DFT results

a free-standing (111) film of 5 cation layers cut from non-polar orthorhombic (Pbcn) Hf0.5Zr0.5O2, indexed on a 4.9 × 5.7 × 5.2 Å cell, Hf and Zr in alternate planes, with 2 × (O replaced by 2 F) on each face per 48 Å² cell / r2SCAN+rVV10 (remark: not checked against measurements) / mean bond length of F bound to 1 cation (at the face with the lower vacuum level): 1.90 Å / mean Bader charge of F bound to 1 cation (at the face with the lower vacuum level): -0.68 e / mean bond length of F bound to 2 cations (at the face with the lower vacuum level): 2.11 Å / mean Bader charge of F bound to 2 cations (at the face with the lower vacuum level): -0.75 e / mean bond length of O bound to 2 cations (at the face with the lower vacuum level): 1.96 Å / mean Bader charge of O bound to 2 cations (at the face with the lower vacuum level): -1.24 e
freestanding nanosheet of polar Pmn2_1-phase HfO2 with (011) faces and 5 cation layers, indexed on a 3.4 × 5.1 × 3.8 Å cell, with 2 × (O replaced by 2 F) on each face per 43 Å² cell, faces named by its polarization as cut / r2SCAN+rVV10 (remark: not checked against measurements; the film left that phase as it relaxed, and what it became depends on the search) / mean bond length of F bound to 1 cation (at the polarization's negative face): 1.92 Å / mean Bader charge of F bound to 1 cation (at the polarization's negative face): -0.69 e / mean bond length of F bound to 2 cations (at the polarization's negative face): 2.16 Å / mean Bader charge of F bound to 2 cations (at the polarization's negative face): -0.74 e / mean bond length of F bound to 3 cations (at the polarization's negative face): 2.20 Å / mean Bader charge of F bound to 3 cations (at the polarization's negative face): -0.77 e